At the PBEsol level, a single Sb adatom at a square-microfacet (A-type) step on the Hf(0001) surface (remark: the same calculation in r2SCAN+rVV10 missed its lab check on barriers) shows a terrace hopping barrier, upper terrace of 0.062 eV, an energy barrier for hops parallel to the step, at its lower edge of 0.318 eV, a barrier for adatom descent by rolling over the step edge, from the upper-edge site of 0.817 eV, an ES barrier for descent by hopping, E_saddle(step) − E_saddle(terrace) of 0.863 eV, an exchange barrier for interlayer transport down the step, measured from the upper-edge site of 0.238 eV and an ES barrier for descent by exchange, E_saddle(step) − E_saddle(terrace) of 0.285 eV.

According to r2SCAN+rVV10, a single In adatom at a square-microfacet (A-type) step on the Cu(111) surface (remark: this method missed its lab check on barriers) has a terrace hopping barrier, upper terrace of 0.034 eV, an energy barrier for hops parallel to the step, at its lower edge of 0.154 eV, a barrier for adatom descent by rolling over the step edge, from the upper-edge site of 0.282 eV, an ES barrier for descent by hopping, E_saddle(step) − E_saddle(terrace) of 0.261 eV, an exchange barrier for interlayer transport down the step, measured from the upper-edge site of 0.405 eV and an ES barrier for descent by exchange, E_saddle(step) − E_saddle(terrace) of 0.385 eV.